First-principles data

m-ZrO2(001) surface hydroxylated with 7.5 bridge-bonded OH per nm², reaction O-Hf(NEtMe)3* + H2O → O-Hf(NEtMe)2(OH)* + HNEtMe (co-reactant's ligand exchange; following O-H* + Hf(NEtMe)4 → O-Hf(NEtMe)3* + HNEtMe; the grafted Hf is bonded to two O and one OH of the surface), A = 1.07 nm² per surface cell
functional: rev-vdW-DF2//r²SCAN+rVV10
remark: not checked against measurements
binding energy before reaction (negative if bound): -0.82 eV
overall reaction energy, from separated reactants to separated products: -0.70 eV
reaction energy at the most stable site found, from separated reactants to separated products: -1.22 eV
reaction energy from separated reactants to adsorbed products, before desorption: -1.18 eV
energy cost of desorbing the gaseous product from the surface: 0.48 eV

OH-covered a-SiO2 with 4.1 OH nm⁻², reaction O-SiHMe(OEt)* + H2O → O-SiHMe(OH)* + EtOH (co-reactant's ligand exchange; following O-H* + SiHMe(OEt)2 → O-SiHMe(OEt)* + EtOH; the grafted Si is bonded to one O of the surface), A = 1.45 nm² per surface cell
functional: HSE06-D3(BJ)//r²SCAN+rVV10
remark: not checked against measurements; one patch of a glass that a learned potential made
binding energy before reaction (negative if bound): -0.47 eV
overall reaction energy, from separated reactants to separated products: 0.28 eV
reaction energy at the most stable site found, from separated reactants to separated products: 0.22 eV
reaction energy from separated reactants to adsorbed products, before desorption: -0.23 eV
energy cost of desorbing the gaseous product from the surface: 0.51 eV

4H-SiC(000-1) with single-bilayer steps and hydrogen passivation everywhere but the reaction site, reaction N2(g) → N2* (addition to dangling bonds; one N atom bonds to each site) at an atom of a step's edge and a top atom bonded to it (bare Si and bare C), A = 2.62 nm² per surface cell
functional: ωB97M-V//r²SCAN+rVV10
remark: not checked against measurements
binding energy before reaction (negative if bound): -0.21 eV
reaction energy with the separated reactants as the zero of energy, to the product: 1.08 eV

clean Si(001)-2×1, with its top three layers of Ge, reaction Si2H6(g) → Si2H5* + H* (dissociative adsorption) at the two atoms of one dimer (bare Ge and bare Ge), 2.36 nm² cell
functional: r²SCAN+rVV10
remark: not checked against measurements
binding energy before reaction (negative if bound): -0.55 eV
reaction energy with the separated reactants as the zero of energy, to the product: -1.76 eV

Cl-terminated Si(111), reaction SiCl2(g) + Cl* → SiCl3* (insertion in a surface bond) at a surface Si atom, A = 1.15 nm² per surface cell
functional: HSE06-D3(BJ)//r²SCAN+rVV10
remark: not checked against measurements
binding energy before reaction (negative if bound): -0.35 eV
reaction energy with the separated reactants as the zero of energy, to the product: -0.99 eV

fluorinated wurtzite ZnO(10-10) with 11.9 F/nm², ligand transfer F* + Sn(acac)2 → acac* + SnF(acac), which hands acac to a top Zn atom (originally bonded to 4 F and 1 O), surface area of 1.34 nm² per cell
functional: HSE06-D3(BJ)//r²SCAN+rVV10
remark: not checked against measurements; the surface is metastable, as it has a lower form
initial-state adsorption energy E_ads (negative values indicate binding): -1.60 eV
reaction energy from the separated reactants to the adsorbed products, before desorption: -2.10 eV
ΔEr between separated reactants and separated products, surface in its lowest-lying structure found: -0.85 eV

clean monoclinic HfO2(001) surface, etch step Br2(g) → Br (on 1 Hf and 1 O) + Br (on 2 Hf) (Br2 breaking its Br-Br bond), surface area of 1.06 nm² per cell
functional: rev-vdW-DF2//r²SCAN+rVV10
remark: not checked against measurements; the surface is metastable, as it has a lower form
initial-state adsorption energy E_ads (negative values indicate binding): -1.35 eV
reaction energy with the separated reactants as the zero of energy: -1.15 eV

(0001) surface of β-Si3N4 with 6.0 NH2 nm⁻² and 6.0 NH nm⁻², etch step (*N)Si(OH)3 + HF(g) → *NH + SiF(OH)3(g) (HF breaking the last Si-N back bond; once the site has reacted with 2 H2O), surface area of 1.50 nm² per cell
functional: RPBE//r²SCAN+rVV10
remark: not checked against measurements
initial-state adsorption energy E_ads (negative values indicate binding): -0.58 eV
net reaction energy including product desorption, relative to the separated reactants: -1.33 eV
reaction energy from the separated reactants to the adsorbed products, before desorption: -1.69 eV
desorption energy of the gaseous reaction product: 0.36 eV

clean α-Al2O3(0001) surface, reaction CCTBA → CO* + C11H10Co2O5* (dissociative adsorption), A = 1.37 nm² per surface cell
functional: HSE06-D3(BJ)//r²SCAN+rVV10
remark: not checked against measurements; a more strongly bound state lies off this path
binding energy before reaction (negative if bound): -1.66 eV

clean Ge(100) p(2×2) with asymmetric dimers, etch step CH3Cl(g) → CH3 (on 1 Ge) + Cl (on 1 Ge) (CH3Cl breaking its C-Cl bond), surface area of 1.28 nm² per cell
functional: HSE06-D3(BJ)//r²SCAN+rVV10
remark: not checked against measurements
initial-state adsorption energy E_ads (negative values indicate binding): -0.56 eV
reaction energy with the separated reactants as the zero of energy: -2.33 eV